Calculated properties

harmonic transition-state theory on r²SCAN+rVV10//rev-vdW-DF2 predicts that the reaction Al(CH3CH(CH2)CH3)I* → AlI* + CH3CH(CH2)CH3* on Al-terminated Al3Ti(110) (remark: the same calculation in rev-vdW-DF2 missed its lab check on barriers) has a log10 of the forward rate constant in s⁻¹ (200 °C) of 6.9, a log10 of the forward rate constant in s⁻¹ (300 °C) of 7.8, a log10 of the forward rate constant in s⁻¹ (400 °C) of 8.5 and a log10 of the backward rate constant in s⁻¹ (300 °C, per site at unit coverages) of 12.4. r²SCAN+rVV10 gives a shorted capacitor of polar (Pca21) Hf0.5Zr0.5O2 (001) between O-ended IrO2(100) electrodes (8 cation planes thick, ordered alloy, rutile IrO2 strained to fit the film, abrupt single-domain model, polarization counted from cubic fluorite, polarized from bottom to top, with one O moved from the film's outermost layer into the electrode at the top interface, one per 79 Å², neutral cell) (remark: not checked against measurements; an electrode reconstructed; an unfinished lab check has two electrodes in the wrong order; the film became distorted at an interface) an energy to move that O into the electrode of 5.30 eV. HSE06 on r²SCAN+rVV10 geometries predicts that a substrate-free HfO2 film 4 cation layers thick, cut parallel to the (001) plane of the monoclinic P21/c crystal (after in-plane lattice relaxation, areas referred to the as-cut slab, bare surfaces) (remark: not checked against measurements; the film left that phase as it relaxed, and what it became depends on the search) has an excess energy per surface area (mean of both faces, relative to the crystal) of 1.002 J/m², an energy relative to the bulk monoclinic (P21/c) phase of 412.1 meV per cation and a magnitude of the difference between its faces' vacuum levels of 0.00 eV. r²SCAN+rVV10 gives H2 adsorbed on a full inhibitor layer of (diethylamino)trimethylsilane (bound by SiMe3(NEt2) + H* → SiC3H9* + C4H11N; 2.7 per nm²) on a-Al2O3 (7.2 OH/nm²) (1.11 nm² surface unit cell) (remark: one patch of a glass that a learned potential made; the slab has a lower form) a change in the cell's dipole moment on adsorption (positive if its positive end points outward) of -0.01 e Å, a zero-point correction to the adsorption energy of 0.05 eV and a harmonic entropy of adsorption (250 °C, 1 bar) of -73 J/(mol K). r2SCAN gives an O atom (bonded to 1 In and 3 Zn; 3.37 Å from the defect) at an O vacancy (charge +2; the missing O was bonded to 1 In and 3 Zn; nearest metals In at 1.6 Å, Zn at 2.5 Å, Zn at 2.5 Å, Zn at 2.7 Å and Ga at 3.0 Å) in amorphous multicomponent oxide with In, Ga and Zn cations in a mole ratio of 1:1:4 (remark: such values missed their lab check; a learned potential made the glass) a quadrupole coupling C_Q of ¹⁷O of 3.51 MHz and a field-gradient asymmetry η of 0.37. harmonic transition-state theory on RPBE//rev-vdW-DF2 gives the reaction Mo(OH)* + H* → Mo* + H2O* on Si-terminated hexagonal MoSi2(10-11) (remark: the saddle is only one stage's, and another may be higher; DFT didn't follow the whole path) a log10 of the forward rate constant in s⁻¹ (200 °C, per site at unit coverages) of -8.1, a log10 of the forward rate constant in s⁻¹ (300 °C, per site at unit coverages) of -4.5, a log10 of the forward rate constant in s⁻¹ (400 °C, per site at unit coverages) of -2.0 and a log10 of the backward rate constant in s⁻¹ (300 °C, per site at unit coverages) of 10.2. DD-PBE0 gives an O vacancy in amorphous In-Ga-Zn oxide (In:Ga:Zn = 2:1:3) (remark: a learned potential made the glass; not checked against measurements; some of its traps are shallow in r2SCAN, and may ionise in a larger cell) a standard deviation over samples of the transition level (+2/0, between each charge's most stable site) of 0.17 eV. ωB97M-V//ωB97X-D3(BJ) predicts that gaseous RuO2F (name: fluorodioxoruthenium) (remark: spin-contaminated) has a change in the anion's energy on relaxing from the neutral's geometry of -0.31 eV. r2SCAN gives a Zn atom (bonded to 4 O; 3.39 Å from the defect) at an O vacancy (charge 0; the missing O was bonded to 1 In, 1 Ga and 1 Zn; nearest metals In at 1.4 Å, Ga at 1.4 Å, Zn at 2.6 Å, Zn at 3.4 Å and Zn at 3.5 Å) in amorphous InGaZnO4 of low density (5.24 g/cm³) (remark: not checked against measurements; a learned potential made the glass; with the core hole its sign may differ) an initial-state Zn 1s binding-energy shift (relative to its element's mean in the defect-free film) of 0.23 eV and an initial-state Zn 1s binding-energy shift (relative to the same atom without the defect) of 0.05 eV. r²SCAN+rVV10 predicts that tetragonal (P42/nmc) Hf0.5Zr0.5O2 (clamped to the polar phase's (011) plane at 0% biaxial strain, in its own lowest orientation, one quasi-random Hf16Zr16O64 cell) (remark: not checked against measurements) has a shortest edge of the pseudocubic cell of 5.056 Å, a middle edge of the pseudocubic cell of 5.056 Å and a longest edge of the pseudocubic cell of 5.250 Å. r²SCAN+SOC + Boltzmann transport with a constant mean free path gives NaAlGe in P4/nmm, no. 129 (crystal structure from r2SCAN) (remark: the same calculation in r2SCAN missed its lab check; so anisotropic that a polycrystal's value can lie far from the mean) an ordinary weak-field Hall coefficient at 295 K (negative if electron-like) (field along a) of 275 ×10⁻¹⁰ m³/C, an ordinary weak-field Hall coefficient at 295 K (negative if electron-like) (field along c) of -23.8 ×10⁻¹⁰ m³/C and an ordinary weak-field Hall coefficient at 295 K (negative if electron-like) (averaged over directions) of 176 ×10⁻¹⁰ m³/C. PBEsol on r²SCAN+rVV10 geometries predicts that perovskite SrHfO3 with 1 Sc and 1 Nb both substituting for Hf per 8 formula units (stress-free P-1 structure, most stable ordering found, pseudocubic frame with a ≤ b ≤ c) (remark: not checked against measurements) has a mean Born effective charge of O along a of -2.75 e, a mean Born effective charge of O along b of -2.78 e and a mean Born effective charge of O along c of -2.78 e. rev-vdW-DF2 gives CHOH adsorbed on the Al-terminated Al3Ta(110) surface a shortest bond from adsorbate C to surface Al of 1.97 Å, a shortest bond from adsorbate C to surface Ta of 2.31 Å, a shortest bond from adsorbate O to surface Al of 1.90 Å, a C-H bond length within the adsorbate of 1.09 Å, a C-O bond length within the adsorbate of 1.58 Å and a O-H bond length within the adsorbate of 0.98 Å. scalar-relativistic r²SCAN predicts that an isolated neutral Cr–Hg atom pair (lowest-energy state found, ratio of the interatomic potential to the unscreened nuclear repulsion) (remark: not checked against measurements) has a screening function (0.7 Å apart) of 0.0191, a screening function (0.8 Å apart) of 0.0128, a screening function (0.9 Å apart) of 0.00882, a screening function (1 Å apart) of 0.00621, a screening function (1.1 Å apart) of 0.00446 and a screening function (1.2 Å apart) of 0.00326. r²SCAN+rVV10//rev-vdW-DF2 gives the surface reaction SiFN(CH3)2_ads → N(CH3)2_ads + SiF_ads on C54 TiSi2(111), Si termination (remark: not checked against measurements) a reaction energy (each species adsorbed separately) of 0.19 eV. r²SCAN-D4//PBE0-D3(BJ) predicts that the gas-phase reaction BH2(OEt) → BH(OEt) + H (remark: not checked against measurements) has a bond dissociation enthalpy at 298 K of 414.3 kJ/mol. rev-vdW-DF2 gives CCHC adsorbed on Ru(0001) precovered with 3.9 O per nm² (1.02 nm² cell) (remark: this method missed its lab check on clean surfaces) a formation energy (against CH4(g) and H2(g)) of 3.84 eV and a change in adsorption energy from the clean surface (positive if weaker) of 0.57 eV. ωB97M-V//ωB97X-D3(BJ) predicts that the gas-phase dissociation WO2(OMe)2 → WO2(OMe) + OCH3 (remark: not checked against measurements) has a bond dissociation energy at 0 K of 4.53 eV. r2SCAN predicts that Cl at an interstitial site in amorphous In-Ga-Zn oxide (In:Ga:Zn = 2:1:2 at. ratio) (charge -1, as a chloride ion, with Cl bonded to Zn at 2.26 Å, Ga at 2.37 Å) (remark: a learned potential made the glass) has a highest harmonic wavenumber of the defect's atoms, with the host held of 286 cm-1 and a Bader charge of that Cl of -0.64 e. PBE0-D3(BJ) gives the gas-phase reaction B(NMe2)(OH)2 → B(NMe2)(OH) + OH a B-O distance to the leaving ligand in the reactant of 1.380 Å, a total Wiberg-Mayer bond order to the leaving ligand of 1.06, a relaxed force constant of the bond that breaks of 572 N/m, a Bader charge on the leaving ligand in the reactant of -0.81 e and an electronic dissociation energy to unrelaxed fragments of 599 kJ/mol. rev-vdW-DF2 predicts that Ta_Ni in NiSi2(111) (Si-terminated, site depth 0.7 Å) (remark: this method missed its lab check on pure metals) has a substitution energy (Ta taken from solid Ta, Ni returned to ferromagnetic solid Ni) of 1.78 eV. transition-state theory on r²SCAN+rVV10 gives the reaction O-[C3H9Si]* + Hf(NMe2)4 → O-Hf(NMe2)3* + [C3H9Si]NMe2 (Hf(NMe2)4 = tetrakis(dimethylamido)hafnium) at a full inhibitor layer of (dimethylamino)trimethylsilane (bound by SiMe3(NMe2) + H* → SiC3H9* + C2H7N; 2.7 per nm²), less one molecule per cell, on amorphous WO3 with 4.1 OH per nm² (a model of tungsten's native oxide) (1.46 nm² cell, gas at 10 Pa) (remark: not checked against measurements; from a constrained structure, not a true saddle; one patch of a glass that a learned potential made; the constraint may raise the top; with estimated vibrations) a log10 of the prefactor of the reaction from the adsorbed state in s⁻¹ (250 °C) of 9.6 and a log10 of the rate constant of the reaction from the adsorbed state in s⁻¹ (250 °C) of -13.2. HISS gives one added water molecule (whole or as two hydroxyls) in amorphous In-Ga-Zn oxide (In:Ga:Zn = 3:1:1) (at a site beside a void where it rests at charge 0 as two hydroxyls, with O bonded to In at 2.18 Å, In at 2.25 Å, In at 2.27 Å, and O bonded to In at 2.20 Å, In at 2.21 Å, Fermi level at the conduction band minimum, against water vapour) (remark: a learned potential made the glass; not checked against measurements, and a related check on crystals missed; without dispersion; one site in one model) a formation energy (charge 0) of -1.45 eV. rev-vdW-DF2//r²SCAN+rVV10 gives the reaction O(surface) + F2(g) → 2 F(surface) + 1/2 O2(g) on F-substituted α-cristobalite SiO2(101) (4.9 F/nm² before substitution, 1.2 O/nm² removed, 2 F added per O removed) (surface unit cell of 1.63 nm²) (remark: not checked against measurements) a mean reaction energy (from zero up to this coverage) of -3.74 eV. harmonic transition-state theory on r²SCAN+rVV10//rev-vdW-DF2 predicts that the reaction CF3C(O)2CHC(CF3)O* → hfac* + O* on Cu(111) (hfac: hexafluoroacetylacetonate) (remark: the same calculation in rev-vdW-DF2 missed its lab check on barriers) has a log10 of the forward rate constant in s⁻¹ (200 °C) of 8.6, a log10 of the forward rate constant in s⁻¹ (300 °C) of 9.5, a log10 of the forward rate constant in s⁻¹ (400 °C) of 10.1 and a log10 of the backward rate constant in s⁻¹ (300 °C, per site at unit coverages) of 10.0. r2SCAN gives an O atom (bonded to 1 In, 1 Ga and 1 Zn; 3.90 Å from the defect) at interstitial H (charge -1; as H on metal; nearest metals In at 1.9 Å, In at 1.9 Å, Zn at 2.7 Å, In at 3.2 Å and In at 3.3 Å) in amorphous multicomponent oxide with In, Ga and Zn cations in a mole ratio of 3:2:1 (remark: not checked against measurements; a learned potential made the glass; usually not the lowest form at this charge; without the cell's charged background, about 0.2 eV higher per unit of positive charge; with the core hole its sign may differ) an initial-state O 1s binding-energy shift (relative to its element's mean in the defect-free film) of 0.12 eV and an initial-state O 1s binding-energy shift (relative to the same atom without the defect) of -0.11 eV. PBEsol on r²SCAN geometries predicts that an added indium atom in amorphous silicon oxycarbide with 9% C and no H (defect charge +1, ensemble average over cells) (remark: not checked against measurements; the glass is a bond-switching model; a lower path may be missing) has a barrier to migrate 10 Å from its lowest site of 1.27 eV. ωB97M-V//ωB97X-D3(BJ) predicts that gaseous WH2F3 (name: trifluorodihydridotungsten) (remark: not checked against measurements) has a vertical ionization energy of 9.05 eV, an adiabatic ionization energy of 8.68 eV and a vertical electron affinity of 0.88 eV. PBEsol on r²SCAN+rVV10 geometries gives a (001) TiO2/SnO2 SL (anatase) (3/1 cation-layer repeat, stress σ = 0, SG P-4m2, ideal anatase axes, a ≤ b) (remark: not checked against measurements) a mean Born effective charge of Ti along a of 6.49 e, a mean Born effective charge of Ti along b of 6.49 e, a mean Born effective charge of Ti along c of 5.26 e, a mean Born effective charge of Sn along a of 4.00 e, a mean Born effective charge of Sn along b of 4.00 e and a mean Born effective charge of Sn along c of 5.19 e. harmonic transition-state theory on r²SCAN+rVV10//rev-vdW-DF2 gives the dissociation of adsorbed MoO(CH3)Cl into adsorbed MoO(CH3) and Cl on Mo(110) (remark: the same calculation in rev-vdW-DF2 missed its lab check on barriers) a log10 of the forward rate constant in s⁻¹ (200 °C) of 10.7, a log10 of the forward rate constant in s⁻¹ (300 °C) of 11.2, a log10 of the forward rate constant in s⁻¹ (400 °C) of 11.5 and a log10 of the backward rate constant in s⁻¹ (300 °C, per site at unit coverages) of 6.8. r²SCAN+rVV10 gives the band of the Mo-Cl stretch of Cl bonded to Mo (mixed with the motion of the slab's own bonds; one mode per cell) at the reacting site after the step Si-H* + MoCl5 → Si-MoCl4* + HCl on hydrogen-terminated silicon (100)-(2×1) with one hydrogen atom at each end of every dimer (1.2 nm² supercell) (remark: the product may have lower forms; less sure, as it couples to atoms that were held) a harmonic wavenumber of 309 cm-1 and a harmonic wavenumber with D in place of H of 308 cm-1. LAK on r²SCAN geometries gives an In atom (bonded to 4 O; to 5 O without the defect; 2.70 Å from the defect) at an O vacancy (charge +2; the missing O was bonded to 2 In, 1 Ga and 1 Zn; nearest metals In at 2.1 Å, Zn at 2.4 Å, Ga at 2.4 Å, In at 2.7 Å and In at 3.5 Å) in amorphous multicomponent oxide with In, Ga and Zn cations in a mole ratio of 2:1:1 (remark: such values missed their lab check, which had only other elements; a learned potential made the glass; the structure isn't a minimum in HSE06) a quadrupole coupling C_Q of ¹¹⁵In of 285 MHz.